Calculated properties

According to r2SCAN, trigonal Y9Al3SO2 (space group P-3m1, trigonal) (under uniaxial strain of +1.5% in the [0001] direction, other dimensions fixed) has a mean distance to the nearest neighbour of 2.600 Å, a shortest distance from Al to its first shell of neighbours of 3.430 Å and a longest distance from Al to its first shell of neighbours of 3.509 Å. According to r2SCAN, orthorhombic V3In (space group Cmcm, orthorhombic) (keeping the V3Al lattice) has a mean distance to the nearest neighbour of 2.515 Å and a mean distance from the In site to its 14 nearest neighbours of 2.818 Å. According to r2SCAN, tetragonal La2NiAl4Ge2 (space group I4/mmm, tetragonal) (+2.4% biaxial (100) strain at constant perpendicular cell length) has a mean distance to the nearest neighbour of 2.710 Å, a shortest distance from La to its first shell of neighbours of 3.107 Å and a longest distance from La to its first shell of neighbours of 3.364 Å. According to HSE06, Zn2SnGeN4 (space group Pmn21) (+2.25% biaxial strain in the (010) plane, other dimensions held) has a mean distance to the nearest neighbour of 1.953 Å, a shortest distance from Zn to its first shell of neighbours of 2.063 Å and a longest distance from Zn to its first shell of neighbours of 2.112 Å. According to r2SCAN, tetragonal Sr4CaZn (space group P4/mmm, tetragonal) (-3.6% biaxial (001) strain at constant perpendicular cell length) has a mean distance to the nearest neighbour of 3.601 Å, a shortest distance from Ca to its first shell of neighbours of 3.886 Å and a longest distance from Ca to its first shell of neighbours of 4.089 Å. According to r2SCAN, monoclinic Ag3SbO4 (space group C2/c, monoclinic) (keeping the Ag3AsO4 lattice) has a mean distance to the nearest neighbour of 1.989 Å and a mean distance from the Sb site to its 4 nearest neighbours of 1.889 Å. According to r2SCAN, tetragonal dimolybdenum nitride ([110], [001] shear strain component = +3.6%) has a mean distance to the nearest neighbour of 2.095 Å, a shortest distance from N to its first shell of neighbours of 2.095 Å and a longest distance from N to its first shell of neighbours of 2.134 Å. According to r2SCAN, trirutile-type MgBi2O6 (under uniaxial strain of +3% in the [110] direction, other dimensions fixed) has a mean distance to the nearest neighbour of 2.100 Å, a shortest distance from O to its first shell of neighbours of 2.076 Å and a longest distance from O to its first shell of neighbours of 2.164 Å. According to HSE06, HgMnSSe (space group Cm) (on the lattice of HgZnSSe) has a mean distance to the nearest neighbour of 2.473 Å and a mean distance from the Mn site to its 4 nearest neighbours of 2.460 Å. According to r2SCAN, moganite (silicon dioxide) ([010], [001] shear strain component = +4.5%) has a mean distance to the nearest neighbour of 1.612 Å, a shortest distance from Si to its first shell of neighbours of 1.610 Å and a longest distance from Si to its first shell of neighbours of 1.623 Å. According to PBEsol, orthorhombic HfWZr2Si4 (space group Pmm2, orthorhombic) (keeping the HfWTi2Si4 lattice) has a mean distance to the nearest neighbour of 2.608 Å and a mean distance from the Zr site to its 12 nearest neighbours of 2.812 Å. At the r2SCAN level, hcp magnesium metal (space group P63/mmc, hexagonal) (+3% biaxial (0001) strain at constant perpendicular cell length) shows a mean distance to the nearest neighbour of 3.191 Å, a shortest distance from Mg to its first shell of neighbours of 3.191 Å and a longest distance from Mg to its first shell of neighbours of 3.266 Å. At the r2SCAN level, tetragonal Li8Sn (space group I4/mmm, tetragonal) (remark: doubtful) shows a mean distance to the nearest neighbour of 2.752 Å and a mean distance from the Sn site to its 12 nearest neighbours of 2.926 Å. At the HSE06 level, monoclinic Rb6H4ClF (space group C2/m, monoclinic) (keeping the K6H4ClF lattice) shows a mean distance to the nearest neighbour of 2.833 Å and a mean distance from the Rb site to its 6 nearest neighbours of 2.887 Å. At the PBEsol level, tetragonal SrTiO3 (STO) (space group I4/m, tetragonal) (+2% biaxial (001) strain at constant perpendicular cell length) shows a mean distance to the nearest neighbour of 1.939 Å, a shortest distance from Ti to its first shell of neighbours of 1.798 Å and a longest distance from Ti to its first shell of neighbours of 1.937 Å. At the r2SCAN level, HfMnAuRh (space group F-43m) (on the lattice of HfMnIrRh) shows a mean distance to the nearest neighbour of 2.735 Å and a mean distance from the Au site to its 8 nearest neighbours of 2.735 Å.